Computed values

r2SCAN predicts that the Ca 2p photoelectron line of K2NiF4-type dicalcium germanate (reference: calcium, in space group 225) has an electron binding energy with the valence band edge Ev taken as zero of 344.52 eV, a core-level ΔEb of -1.68 eV, an initial-state core-level shift of -4.21 eV and a BE shift due to core-hole screening of 2.52 eV.